1. CNRuTi (P-3m1, #164): optB88-vdW heat of formation -0.3 eV per atom
2. BaCu3O4 (Cmmm, #65): optB86b-vdW (remark: doubtful: it includes the strain energy of another functional's geometry) heat of formation -1.3 eV per atom
3. Ru4Zn2SnGe (P4/mmm): PBEsol heat of formation -0.1 eV per atom
4. GeMoTe3 (R-3, #148): HSE06 (remark: doubtful: it includes the strain energy of another functional's geometry) heat of formation -0.1 eV per atom
5. Al4As3In2N3 (P3m1, #156): vdW-DF2 heat of formation -0.3 eV per atom
6. YRuRhAs2 (I-4m2): PBEsol heat of formation -0.8 eV per atom
7. BiLu2O6Sb (R3, #146): PBEsol heat of formation -2.4 eV per atom
8. AuTa (P4/nmm, #129), (2,2) superlattice: PBEsol heat of formation -0.1 eV per atom
9. V3Mo3Ge2Si (P-62m): r2SCAN+SOC heat of formation -0.3 eV per atom
10. NiAuBi3 (P21/m): HSE06 heat of formation 0.0 eV per atom
11. BaLaMg2 (P4/mmm): HSE06 heat of formation -0.1 eV per atom
12. C4Si2TaW (P3m1, #156): r2SCAN heat of formation 0.0 eV per atom